Computed values

Crystal	Symmetry	measured	Functional	Remark	Heat of formation [eV per atom]
BaZrIrAl	F-43m	-	HSE	-	-0.04
La2Pt	Pnma, no. 62	-	GGA-PBEsol	-	-0.78
Hf2CrAg	P4/mmm, no. 123	-	MACE-MPA-0 (machine-learned potential)	-	0.01
Zr3TiC2Pb2	P3m1, no. 156	-	GGA-PBEsol	-	-0.73
AuLi2	Pnma, no. 62	-	SCAN	doubtful: it includes the strain energy of another functional's geometry	-0.56
Ru2RhAl	P4/mmm, no. 123	-	GGA-PBEsol	-	-0.09
Cr4Zn2CAs	P-3m1, no. 164	-	r²SCAN	doubtful	0.16
LaScPtPdZn4	Amm2, no. 38	-	vdW-DF-C09	doubtful: it includes the strain energy of another functional's geometry	-0.60
NiRu3Co2	Amm2, no. 38	-	r²SCAN	-	0.16
SrMgZnSi2	I-4, no. 82	-	PET-OMat-S (machine-learned potential)	-	-0.32
Ru5Ir	P4/mmm, no. 123	-	MACE-MPA-0 (machine-learned potential)	-	0.07
NaBaAgHfS4	P-42c, no. 112	-	LAK	doubtful: it includes the strain energy of another functional's geometry	-1.64
CaTiH6	R-3, no. 148	-	GGA-PBEsol	-	0.03
Mg2SiO4	I-42d	Mg2SiO4 (forsterite, Pnma): formation enthalpy = -2174.4 kJ/mol (298 K, assessed for consistency with phase equilibria)	r²SCAN	-	-3.07
SrMgPd2Hg	I-4m2, no. 119	-	PET-MAD-S 1.6 (machine-learned potential)	-	-0.58
BaHg2BiSb	P2_1/m, no. 11	-	PET-OMat-S (machine-learned potential)	-	-0.39